According to r²SCAN+rVV10, wurtzite-type GaN with calcium substituted on 4.17% and zirconium on 4.17% of the cation sites (stress-free, Ga44Ca2Zr2N48 SQS supercell, one configuration) has a volume per cation site of 23.37 Å³, a c/a ratio of 1.616 and a mean internal parameter u of 0.3787. At the r2SCAN level, the asymmetric 48.6° grain boundary (2 -5 0)/(-14 -1 8) (Σ87) in fluorite CoSi2 (remark: not checked against measurements) shows a grain boundary energy of 1.45 J/m². At the r²SCAN+rVV10 with PBEsol's Born charges and ε∞ level, perovskite BaTiO3 ((111) film at +2% biaxial strain, space group Cm, pseudocubic axes a ≤ b ≤ c, single domain at 0 K and fixed strain) (remark: this method missed its lab check; the cell is polar, so this may be a frozen ferroelectric's response) shows a mean static permittivity of 33.3, a static permittivity normal to the film of 34.4, a static permittivity along a of 33.5, a static permittivity along b of 33.2 and a static permittivity along c of 33.3. At the rev-vdW-DF2//r²SCAN+rVV10 level, the reaction Zn* + AlCl3(g) → [1 Al in Zn's place, with 1 Cl adsorbed]* + ZnCl2(g) at a top Zn atom (originally bonded to 3 O) on clean w-ZnO(10-10) (in-plane supercell area: 1.34 nm2) (remark: not checked against measurements) shows a reaction energy of the conversion of -2.37 eV. At the rev-vdW-DF2 level, *CH2NH2 → *CH2 + *NH2 on the Al-terminated (110) facet of Al3Ti shows a C-N distance in the transition state (breaking bond) of 2.19 Å, a magnitude of the transition state's imaginary frequency (rigid slab) of 374 cm-1, a net Bader charge on the adsorbate in the transition state of -1.46 e and a zero-point correction to the forward barrier of -0.18 eV. At the DD-r²SCAN level, a missing oxygen atom neighboring an interstitial hydrogen atom in InGaZnO4 (IGZO) in P2/m, #10 (cation-ordered structure, O site coordinated by 3 In + 1 Zn, average distance 2.12 Å, total magnetic moment 1 μB for q = +2 and 0 μB for q = +1, metastable configuration for q = +1) (remark: one charge is never the lowest (negative U); the pair isn't bound at some charges; one vibration describes it poorly; from an extrapolated curve; such barriers missed their lab check, and real ones can be far lower) shows a classical capture barrier from the configuration-coordinate curves (electron capture at charge +2) of 0.03 eV. According to DD-PBE0 on HSE06 geometries, a substitutional aluminum impurity at the hafnium site neighboring a substitutional nitrogen impurity at the oxygen site in monoclinic hafnium oxide in P2_1/c, #14 (charge +3, spin 1/2, on the O site with 3 Hf at a mean 2.08 Å, about C1 symmetry, nucleus: Al with 4 O at 1.81 to 1.89 Å and 1 N at 1.92 Å, part of the defect, 1.92 Å from the atom with the most spin) (remark: the isotropic part lacks core polarization) has an isotropic ²⁷Al hyperfine coupling a of 17.6 MHz and an axial ²⁷Al hyperfine coupling b (A∥ = a + 2b) of 4.01 MHz. At the HSE06 level, sulfur at a substitutional site neighboring an interstitial hydrogen atom in Si (silicon) (N↑ − N↓ equivalent to 0 μB at q = +1 and 1 μB at q = 0) (remark: depends on the cell's size; such barriers missed their lab check, and real ones can be far lower) shows a Marcus capture barrier (electron capture at charge +1) of 0.00 eV. At the PBEsol on r²SCAN geometries level, Na-for-Ta substitution in amorphous Ta50Si20N30 (site average) (remark: not checked against measurements; a learned potential made the glass; some hops differ from the host atom's; sites were chosen for an easy hop of the host's atom) shows a binding energy to a neighbouring Ta vacancy (positive if they attract) of 0.52 eV. According to optB88-vdW//r²SCAN+rVV10, MoO2Cl2 adsorbed on a full inhibitor layer of bis(dimethylamino)dimethylsilane (bound by SiMe2(NMe2)2 + H* → SiC4H12N* + C2H7N; 2.3 per nm²), less one molecule per cell, on hydroxylated monoclinic ZrO2(-111), with 4.5 bridging OH per nm² (1.33 nm² cell) (remark: not checked against measurements) has a molecular adsorption energy (negative if bound) of -2.58 eV. According to LAK, CaAu5 in F-43m, #216 (r2SCAN-optimized geometry) has a mean Fermi velocity of 8.42 ×10⁵ m/s. According to r²SCAN+rVV10, the reaction O-Sn(NMe2)3* + OH → O-Sn(NMe2)2(OH)* + NMe2 (ligand's substitution by a radical; following O-H* + Sn(NMe2)4 → O-Sn(NMe2)3* + HNMe2; the grafted Sn is bonded to one O of the surface) on alpha-cristobalite SiO2 (101) surface, single silanol coverage 4.9 /nm² (1.63 nm² simulation cell) (remark: not checked against measurements) has a reaction energy (from the separated reactants to the separated products) of -1.37 eV, a reaction energy (from the separated reactants to the separated products, at the best site found) of -1.46 eV, a reaction energy (from the separated reactants to the adsorbed products, before desorption) of -2.04 eV and a desorption energy of the gaseous product of 0.66 eV. At the r2SCAN level, Al (aluminum) in Fm-3m, #225 (strained along the (100) plane normal, no lateral cell relaxation) shows a lowest phonon frequency (over a small supercell's wavevectors without the translations, negative if imaginary, at 15% tensile strain) of 2.04 THz and a lowest phonon frequency (over a small supercell's wavevectors without the translations, negative if imaginary, at 21% tensile strain) of -0.09 THz. According to a collision-limit estimate on CCSD(T)//PBE0-D3(BJ), the gas-phase reaction [Y(NCO)3]2 → 2 Y(NCO)3 (remark: not checked against measurements; the dimer is a loose pair) has a log10 of an upper bound on the high-pressure rate constant in s⁻¹ (200 °C) of -8.8, a log10 of an upper bound on the high-pressure rate constant in s⁻¹ (300 °C) of -4.0 and a log10 of an upper bound on the high-pressure rate constant in s⁻¹ (400 °C) of -0.6. At the ωB97X-D3(BJ) level, the gas-phase oxidative addition CuCl + NH3 → CuH(NH2)Cl (remark: a species has a lower, rearranged form; a species is a high-lying triplet, not what would really form) shows a N-H distance (broken bond, in the product) of 2.49 Å, a N-H Mayer bond order (broken bond, in the product) of 0.03, a Cu-N distance (new bond in the product) of 1.86 Å, a Cu-N Mayer bond order (new bond in the product) of 0.69, a Cu-H distance (new bond in the product) of 1.56 Å and a Cu-H Mayer bond order (new bond in the product) of 0.76. According to LAK ΔSCF on r²SCAN geometries, an In atom (with a share of the trapped electrons; neighbours O at 2.08, 2.21, 2.26, 2.28 and 2.37 Å; nearest metal Ga at 2.80 Å; 1.86 Å from the defect) at an O vacancy (charge 0; the missing O was bonded to 1 In, 1 Ga and 2 Zn; nearest metals Ga at 1.7 Å, In at 1.9 Å, Zn at 2.0 Å, Zn at 2.6 Å and Ga at 2.8 Å) in amorphous oxide with a metal composition of In:Ga:Zn = 2:1:3 (remark: not checked against measurements; a learned potential made the glass; it may ionize in a larger cell) has a core-level In 3d binding-energy shift (relative to its element's mean in the defect-free film) of -0.70 eV.